{"formula": "cubic SrTiO3", "sg": "Pm-3m, no. 221", "case": "In_Ti defect", "xc": "HSE06 hybrid DFT", "distance from the In atom to its nearest neighbour, O (charge +1) [Å]": 2.05, "displacement of the In atom from the lattice site (charge +1) [Å]": 0.04}
{"formula": "orthorhombic ordered Mg0.5Zn0.5O", "sg": "Pmc21, no. 26", "case": "In_Mg defect, ordered alloy", "xc": "r2SCAN meta-GGA", "remark": "this charge state isn't settled", "distance from the In atom to its nearest neighbour, O (charge 0) [Å]": 2.16, "displacement of the In atom from the lattice site (charge 0) [Å]": 0.03}